Calculated properties

W3Mo5 (C2/m), +2.25% shear strain between [001] and [010] / LDA / calculated band gap 0.00 eV
CdH$_2$O$_2$ (P-3m1, #164), uniaxial [11-20] strain of +1.5% / r2SCAN+rVV10 / mean electron mass 0.33 m_e
In$_3$GaTeSe$_3$ (P3m1, #156), -1.2% biaxial strain parallel to (0001) / PBE+D3(BJ) / energy relative to the unstrained cell 2.348 meV/atom / mean in-plane stress, positive in tension -0.959 GPa
wurtzite CdO (P6$_3$mc, #186), biaxially strained by +2% in the (0001) plane, cell otherwise fixed / GGA-PBEsol / mean distance to the nearest neighbour 2.224 Å / shortest distance from Cd to its first shell of neighbours 2.224 Å / longest distance from Cd to its first shell of neighbours 2.245 Å
Nb (Im-3m) / optB86b-vdW / density of states within about 0.2 eV of the Fermi level 1.551 states/eV per atom / mean Fermi velocity 5.511 10⁵ m/s
MgCdCl4, 2D sheet, +3.2% biaxial strain in its plane / RPBE / ionization energy 8.07 eV
ZnSnO$_2$ (P4mm, #99) / PBE+D3(BJ) / lowest optical phonon at the zone centre (negative if imaginary) 144.7 cm⁻¹
Zn$_3$Mn (Pm-3m, #221) / GGA-PBEsol (remark: not the ground state) / density of states within about 0.2 eV of the Fermi level 0.551 states/eV per atom / mean Fermi velocity 4.644 10⁵ m/s / spin polarisation near the Fermi level -12.36 % / shear modulus (Hill average) 60.85 GPa / Young's modulus (Hill average) 152.4 GPa / elastic constant C11 154.1 GPa
orthorhombic WTi2CN2 (Imm2) / MS2 / density of states within about 0.2 eV of the Fermi level 0.380 states/eV per atom
Be2YN2Cl (P-6m2), +0.8% biaxial strain in the (0001) plane / GW (G₀W₀@PBE) / calculated band gap 2.63 eV
Sn$_2$SiGeO$_8$ (Immm, #71) / HSE06@PBE / calculated smallest direct gap 3.297 eV
TiNbCrN$_3$ (Imm2, #44) / GGA-PBE / density of states within about 0.2 eV of the Fermi level 0.503 states/eV per atom / spin polarisation near the Fermi level 6.33 % / largest spin moment on one atom 2.252 μB
CeRuPO (P4/nmm), at 15 GPa / GGA-PBE (remark: doubtful: the run may have ended in a false, metastable or unconverged electronic or spin state) / largest spin moment on one atom 0.000 μB
ScIn2Al2N5 (C2/m) / PET-OMat-S (machine-learned potential) / energy of formation -0.65 eV/atom
SnCSi (P3m1, #156) / GGA-PBE / calculated band gap 0.17 eV
Si$_4$Ge$_3$C (P-43m, #215), +2% biaxial strain parallel to (111) / LDA+SOC (remark: doubtful) / density of states within about 0.2 eV of the Fermi level 0.070 states/eV per atom
FeCoB (Ima2, #46) / MACE-MPA-0 (machine-learned potential) / energy of formation -0.30 eV/atom
IrO$_2$ (P4$_2$/mnm, #136) / PET-OMAD-S (machine-learned potential) / shear modulus (Hill average) 100.5 GPa / Young's modulus (Hill average) 270.1 GPa / elastic constant C11 322.5 GPa / elastic constant C12 275.3 GPa / elastic constant C13 202.6 GPa / elastic constant C33 624.2 GPa
chalcopyrite LiInTe$_2$, +3% biaxial strain parallel to (001) / SevenNet-l3i5 (machine-learned potential) / energy relative to the unstrained cell 5.080 meV/atom / mean in-plane stress, positive in tension 0.774 GPa
LaLuAl2O6 (P4/mmm) / RPBE (remark: doubtful: it includes the strain energy of another functional's geometry) / energy of formation -2.91 eV/atom
In$_4$P$_2$AsSb (Cm, #8) / PET-MAD-S 1.6 (machine-learned potential) / shear modulus (Hill average) 25.12 GPa / Young's modulus (Hill average) 65.52 GPa / Poisson's ratio (Hill average) 0.304 / Vickers hardness (empirical estimate) 3.793 GPa / longitudinal speed of sound in a polycrystal 4.132 km/s / transverse speed of sound in a polycrystal 2.193 km/s
Na$_2$TaNbO$_6$ (R3, #146) / GGA-PBE (remark: without LO-TO splitting) / top optical phonon 766 cm-1
rutile SnO2 (P42/mnm) / GGA-PBEsol / lattice constant a 4.773 Å / lattice constant c 3.217 Å / density 6.830 g/cm³ / mean distance to the nearest neighbour 2.067 Å / shortest distance from Sn to its first shell of neighbours 2.067 Å / longest distance from Sn to its first shell of neighbours 2.073 Å; vs measured: a = 4.737, c = 3.186 Å (powder, Guinier X-ray diffraction), density 6.99 g/cm³
PdCo (P-3m1, #164), -2% biaxial strain parallel to (0001) / GGA-PBE (remark: not the ground state) / volume 13.0 Å³/atom